Simulation summary

## InGaZnO₄ (amorphous, quench rate = 3 K/ps), O atom (bonded to 1 In, 1 Ga and 2 Zn; 3.50 Å from the defect) at interstitial H (charge +1; as a hydroxyl; nearest metals Zn at 2.4 Å, Zn at 2.5 Å, In at 2.6 Å, Ga at 2.9 Å and In at 3.0 Å)
HSE06 on r2SCAN geometries results
remark: such values missed their lab check; a learned potential made the glass; includes a lasting rearrangement of the glass
C_Q(¹⁷O): 4.16 MHz